MACE-MPA-0+D3(BJ) (machine-learned potential) run on In3Al2SbAs4 (space group Cm) finished: polycrystalline shear modulus in the Voigt-Reuss-Hill approximation = 23.45 GPa, modulus of elasticity (Hill average) = 62.45 GPa, highest Gamma-point phonon wavenumber of the calculated cell = 347.9 cm⁻¹, Poisson's ratio (Voigt–Reuss–Hill average) = 0.332, H_V (empirical estimate) = 3.541 GPa, polycrystalline longitudinal sound velocity = 4.299 km s⁻¹
r2SCAN run on Ca2TiPt3Si4 (space group P-4m2), neutral silicon interstitial, vs. pure elements, 30 atoms/cell finished: E_form = 1.86 eV
HSE06 run on elpasolite K2NaCrF6, tin substituting for chromium, 1 out of 4 finished: theoretical largest eigenvalue gap in the neighborhood of the Fermi level = 3.128 eV, theoretical gap between the highest occupied and lowest unoccupied levels = 1.464 eV, net spin magnetic moment per cell = 10 μ_B, largest atomic spin magnetic moment = 2.581 μ_B
r2SCAN+D3(BJ) run on GaSF, neutral gallium vacancy in a sheet, supercell of 48 atoms finished: net spin magnetic moment per cell = 3 μ_B, largest atomic spin magnetic moment = 0.584 μ_B
WC run on NaC4N3 (NaTCM) (space group P-1), boron substituting for carbon (site 2 of 4), 12.5% B-doped finished: theoretical largest eigenvalue gap in the neighborhood of the Fermi level = 2.870 eV, theoretical gap between the highest occupied and lowest unoccupied levels = 0.000 eV
vdW-DF2 run on AcCuF6 (space group R-3m) finished: largest atomic spin magnetic moment = 1.099 μ_B
PBEsol run on Sc2Ir3Zn (space group P-3m1) finished: theoretical bandgap energy = 0.00 eV
HSE06 run on ilmenite-type zinc tin trioxide, calcium substituting for zinc, 1 out of 8 finished: length of lattice vector a = 5.321 Å, unit cell dimension c = 14.28 Å, average distance from the impurity site to the 6 nearest atoms = 2.289 Å, per-atom volume change ΔV/V_0 = 2.193 %
r2SCAN run on LaIrGe2Si (space group I4mm), neutral silicon antisite on the germanium site, vs. pure elements, 25 atoms/cell finished: E_form = -0.20 eV
HISS run on VNi2Ga (space group I4/mmm), W substituting for V, 1 in 8 (remark: doubtful: it relaxed to a cell whose proportions differ from the given one's by over 8%) finished: electronic density of states near the Fermi level (within about 0.4 eV) = 0.404 states/eV per atom
optB86b-vdW run on Nb2Ru3Al (space group P4/mmm) finished: electronic density of states near the Fermi level (within about 0.2 eV) = 0.884 states/eV per atom
HSE12s run on Zr3Au2In (space group P4/mmm), neutral Zr vacancy (next to 4 Au, 4 In and 4 Zr), 24-atom cell finished: electronic density of states near the Fermi level (within about 0.4 eV) = 0.805 states/eV per atom
BEEF-vdW run on AgInSe2O8 (space group C2/m), neutral O vacancy (site 3 of 3), 36-atom cell, from the pure elements (remark: doubtful: it includes the strain energy of another functional's geometry) finished: E_form = 0.96 eV
HSE06 run on CuMnGaSeS2 (space group P1) (remark: not the ground state; doubtful: it includes the strain energy of another functional's geometry) finished: formation energy per atom = -0.80 eV per atom
r2SCAN run on In5S7 (space group C2/m) finished: length of lattice vector a = 12.73 Å, lattice constant b = 3.790 Å, unit cell dimension c = 11.47 Å
r2SCAN run on Pb2AuI7 (space group P-1), (100) surface plane, slab thickness = 8.6 Å finished: mean nearest-neighbour distance = 2.841 Å, slab thickness between the outermost nuclei = 7.749 Å, minimum distance between any two atoms = 2.647 Å